Calculated properties

r²SCAN gives TiAlScO₅ (space group Pbam) an E_form of -3.39 eV/atom.
r²SCAN predicts that Zn₂O (space group P6₃mc) has an E_form of -0.86 eV/atom.
r2SCAN+U predicts that Fe₇O₁₁ (space group C2/c) has an E_form of -1.60 eV/atom.
r2SCAN+U gives ZnPdV2O6 (space group C2/m) an E_form of -1.80 eV/atom.